DFT results

Within optB88-vdW, PtPdSr2As2 (space group Pc, no. 7) (remark: doubtful: it includes the strain energy of another functional's geometry) is found to have a mixing enthalpy with respect to I41md SrPtAs and I41md SrPdAs of -1.697 meV atom⁻¹.